PBEsol on HSE06 geometries run on AlN, Hf substituting for Al next to Y substituting for Al, charge -1, spin 1, about Cs symmetry, nucleus: N with 3 Al at 1.86 to 1.88 Å, 1 Hf at 2.12 Å and 1 Y at 2.97 Å, 2.12 Å from the atom with the most spin finished: isotropic ¹⁴N hyperfine coupling a = 3.47 MHz, axial ¹⁴N hyperfine coupling b (A∥ = a + 2b) = -0.69 MHz, quadrupole coupling eQVzz/h of ¹⁴N = -0.94 MHz, net spin on the atom (in its Voronoi cell) = 0.092 electrons
PBEsol on HSE06 geometries run on α-Al2O3 (R-3c), Ga on Al's site next to N on O's site, charge +2, spin 1/2, about C1 symmetry, nucleus: N with 1 O at 1.44 Å and 3 Al at 1.96 to 2.10 Å, part of the defect and with the most spin finished: isotropic ¹⁴N hyperfine coupling a = 21.3 MHz, axial ¹⁴N hyperfine coupling b (A∥ = a + 2b) = 33.9 MHz, quadrupole coupling eQVzz/h of ¹⁴N = -6.95 MHz, net spin on the atom (in its Voronoi cell) = 0.632 electrons
PBEsol on HSE06 geometries run on GaN, Al substituting for Ga next to the F interstitial, charge 0, spin 1/2, about Cs symmetry, nucleus: N with 4 Ga at 1.92 to 1.96 Å, 2.79 Å from the atom with the most spin, mean of 2 alike (remark: this charge is never the stable one) finished: isotropic ¹⁴N hyperfine coupling a = 1.77 MHz, axial ¹⁴N hyperfine coupling b (A∥ = a + 2b) = 1.28 MHz, quadrupole coupling eQVzz/h of ¹⁴N = -0.49 MHz, net spin on the atom (in its Voronoi cell) = 0.020 electrons
PBEsol on HSE06 geometries run on Si2N2O (Cmc21), B on Si's site next to N on O's site, charge +1, spin 1/2, about C1 symmetry, nucleus: N with 3 Si at 1.66 to 1.75 Å, 2.99 Å from the atom with the most spin finished: isotropic ¹⁴N hyperfine coupling a = 1.65 MHz, axial ¹⁴N hyperfine coupling b (A∥ = a + 2b) = 1.30 MHz, quadrupole coupling eQVzz/h of ¹⁴N = -1.95 MHz, net spin on the atom (in its Voronoi cell) = 0.023 electrons
HSE06 run on hexagonal La₂O₃, N substituting for O next to N substituting for O, charge +1, spin 1/2, on the O site with 6 La at a mean 2.73 Å and the O site with 4 La at a mean 2.39 Å, about Cs symmetry, nucleus: N with 1 N at 1.36 Å and 3 La at 2.34 to 2.50 Å, part of the defect, 1.36 Å from the atom with the most spin (remark: this charge is never the stable one) finished: isotropic ¹⁴N hyperfine coupling a = 9.04 MHz, axial ¹⁴N hyperfine coupling b (A∥ = a + 2b) = 18.6 MHz, quadrupole coupling eQVzz/h of ¹⁴N = -4.06 MHz, field-gradient asymmetry η = 0.40, net spin on the atom (in its Voronoi cell) = 0.390 electrons, net s spin on the atom (in its PAW sphere) = 0.008 electrons
PBEsol on HSE06 geometries run on beta-Si3N4 (P63/m), Ir on Si's site, charge -1, spin 1, about Cs symmetry, nucleus: N with 2 Si at 1.66 Å and 1 Ir at 2.03 Å, 2.03 Å from the atom with the most spin, mean of 2 alike (remark: the ground state is unsure) finished: isotropic ¹⁴N hyperfine coupling a = 5.32 MHz, axial ¹⁴N hyperfine coupling b (A∥ = a + 2b) = 2.22 MHz, quadrupole coupling eQVzz/h of ¹⁴N = -1.77 MHz, net spin on the atom (in its Voronoi cell) = 0.158 electrons
DD-PBE0 on HSE06 geometries run on h-BN, Be substituting for B next to a vacant B site, at the measured lattice, charge -1, spin 1/2, about C1 symmetry, nucleus: N with 3 B at 1.43 to 1.45 Å, 2.36 Å from the atom with the most spin finished: isotropic ¹⁴N hyperfine coupling a = 14.2 MHz, axial ¹⁴N hyperfine coupling b (A∥ = a + 2b) = 2.72 MHz, quadrupole coupling eQVzz/h of ¹⁴N = 0.36 MHz, net spin on the atom (in its Voronoi cell) = 0.042 electrons
r²SCAN on HSE06 geometries run on zircon-type ZrSiO₄, N substituting for O next to P substituting for Si, charge -1, spin 1/2, about C1 symmetry, nucleus: N with 1 P at 1.56 Å and 2 Zr at 2.11 to 2.21 Å, part of the defect, 4.37 Å from the atom with the most spin (remark: this charge is never the stable one; in a test radical the isotropic part was over 25% off the all-electron value) finished: isotropic ¹⁴N hyperfine coupling a = 0.68 MHz, axial ¹⁴N hyperfine coupling b (A∥ = a + 2b) = 0.05 MHz
DD-PBE0 on HSE06 geometries run on baddeleyite (ZrO₂), C substituting for O next to N substituting for O, charge +2, spin 1/2, on the O site with 3 Zr at a mean 2.09 Å and the O site with 3 Zr at a mean 2.09 Å, about C1 symmetry, nucleus: N with 1 C at 1.23 Å and 3 Zr at 2.28 to 2.66 Å, part of the defect, 1.23 Å from the atom with the most spin finished: isotropic ¹⁴N hyperfine coupling a = -0.40 MHz, axial ¹⁴N hyperfine coupling b (A∥ = a + 2b) = 9.78 MHz, quadrupole coupling eQVzz/h of ¹⁴N = 2.20 MHz, net spin on the atom (in its Voronoi cell) = 0.201 electrons
DD-PBE0 on HSE06 geometries run on monoclinic HfO2 (P21/c), Sn on Hf's site next to interstitial N, charge 0, spin 1/2, about C1 symmetry, nucleus: N with 1 O at 1.32 Å, 1 Sn at 2.09 Å and 2 Hf at 2.25 to 2.41 Å, part of the defect and with the most spin finished: isotropic ¹⁴N hyperfine coupling a = 17.3 MHz, axial ¹⁴N hyperfine coupling b (A∥ = a + 2b) = 28.7 MHz, net spin on the atom (in its Voronoi cell) = 0.535 electrons
PBEsol on HSE06 geometries run on ordered Hf₀.₅Zr₀.₅O₂ (Pc), N substituting for O next to N substituting for O, polar orthorhombic phase, Hf and Zr in alternate (001) planes, charge +1, spin 1/2, on the O site with 1 Hf and 2 Zr at a mean 2.11 Å and the O site with 1 Hf and 2 Zr at a mean 2.11 Å, about C1 symmetry, nucleus: N with 1 N at 1.36 Å, 2 Zr at 2.19 to 2.20 Å and 2 Hf at 2.34 to 2.90 Å, part of the defect, 1.36 Å from the atom with the most spin finished: isotropic ¹⁴N hyperfine coupling a = 2.60 MHz, axial ¹⁴N hyperfine coupling b (A∥ = a + 2b) = 14.4 MHz, quadrupole coupling eQVzz/h of ¹⁴N = -3.20 MHz, net spin on the atom (in its Voronoi cell) = 0.293 electrons